| formula | method | remark | result |
|---|---|---|---|
| two-layer LuOBr | r²SCAN+rVV10 | this method failed a lab check: normal stiffness | interfacial normal stiffness 39.7 GPa/nm |
| two-layer ThS3 | r²SCAN+rVV10 | - | interfacial normal stiffness 44.1 GPa/nm; interlayer sliding stiffness 19.8 GPa/nm; interlayer gap d_gap (nucleus to nucleus) 2.83 Å |
| bilayer VF4 | r²SCAN+rVV10 | this method failed a lab check: normal stiffness | interfacial normal stiffness 80.4 GPa/nm |
| bilayer Ga2Te5 | r²SCAN+rVV10 | - | interfacial normal stiffness 38.7 GPa/nm; interlayer sliding stiffness 16.7 GPa/nm; interlayer gap d_gap (nucleus to nucleus) 2.62 Å |
| two-layer PdTe2 | r²SCAN+rVV10 | - | interfacial normal stiffness 121 GPa/nm; interlayer sliding stiffness 48.1 GPa/nm; interlayer gap d_gap (nucleus to nucleus) 2.51 Å |
| bilayer YTe3 | r²SCAN+rVV10 | - | interfacial normal stiffness 53.3 GPa/nm; interlayer sliding stiffness 14.5 GPa/nm; interlayer gap d_gap (nucleus to nucleus) 3.73 Å |
| bilayer NbOI2 | r²SCAN+rVV10 | this method failed a lab check: normal stiffness | interfacial normal stiffness 39.1 GPa/nm |
| two-layer Mg2Tl2Se5 | r²SCAN+rVV10 | - | interfacial normal stiffness 40.3 GPa/nm; interlayer sliding stiffness 8.76 GPa/nm; interlayer gap d_gap (nucleus to nucleus) 3.01 Å |
| bilayer CaCl2O4 | r²SCAN+rVV10 | this method failed a lab check: normal stiffness | interfacial normal stiffness 67.7 GPa/nm |
| two-layer NbOsS4 | r²SCAN+rVV10 | - | interfacial normal stiffness 74.1 GPa/nm; interlayer sliding stiffness 21.2 GPa/nm; interlayer gap d_gap (nucleus to nucleus) 2.55 Å |
| bilayer BiS2 | r²SCAN+rVV10 | this method failed a lab check: normal stiffness | interfacial normal stiffness 59.0 GPa/nm |
| bilayer MgPSe3 | r²SCAN+rVV10 | - | interfacial normal stiffness 43.1 GPa/nm; interlayer sliding stiffness 13.2 GPa/nm; interlayer gap d_gap (nucleus to nucleus) 3.34 Å |
| two-layer AlGeTe | r²SCAN+rVV10 | - | interfacial normal stiffness 34.8 GPa/nm; interlayer sliding stiffness 10.4 GPa/nm; interlayer gap d_gap (nucleus to nucleus) 3.60 Å |
| two-layer CuSe2Cl | r²SCAN+rVV10 | this method failed a lab check: normal stiffness | interfacial normal stiffness 55.4 GPa/nm |